DFT results

We ran r2SCAN on InGa2P3 [I-4m2] (at 8 GPa) and found that its change in volume is -7.938 %.
We ran r²SCAN+D3(BJ) on MgAcGeBr [R-3m] (at 1.5 GPa) and found that its change in volume is -4.513 %.
We ran r²SCAN+D3(BJ) on HfPtSSe₃ [P3m1, no. 156] (external pressure of 1.5 GPa) and found that its change in volume is -4.063 %.
When Ba₂Ni₂In [R3̄m, no. 166] (external pressure of 1 GPa) is calculated with PBEsol, the change in volume is -5.222 %.
We ran r2SCAN on In₂Ga₂As₃Sb [P3m1, no. 156] (external pressure of 1 GPa) and found that its change in volume is -1.684 %.
When TaNb2Mo2Rh [I4mm] (at 8 GPa) is calculated with r2SCAN, the change in volume is -3.210 %.
When wurtzite CdS [P63mc] (at 6 GPa) is calculated with r2SCAN, the change in volume is -7.863 %.
When Mg₂Cd₂HgTe₅ [R3m, no. 160] (external pressure of 1.5 GPa) is calculated with HSE06, the change in volume is -3.521 %.
When InGaN₂ [P4̄m2, no. 115] (external pressure of 5 GPa) is calculated with r2SCAN, the change in volume is -2.819 %.
We ran r2SCAN on Ir₅Pt₃ [P4/mmm, no. 123] (external pressure of 7.5 GPa) and found that its change in volume is -2.129 %.
We ran r2SCAN on TiAl3-type Pd₃In [I4/mmm, no. 139] (external pressure of 5 GPa) and found that its change in volume is -2.843 %.
We ran r²SCAN+D3(BJ) on Ga₄Te₃Se [P3m1, no. 156] (external pressure of 1.5 GPa) and found that its change in volume is -4.886 %.